DFT results

compound	symmetry	system	theory	result
AgSrSeCl	P4/nmm	lattice fixed to that of SrAgTeCl	DFT (PBEsol)	calculated band-gap energy 0.87 eV
PbAl3Ta2	Fmmm	-	rVV10	density of electronic states g(E) within roughly 0.2 eV on either side of the Fermi level 0.382 states/eV per atom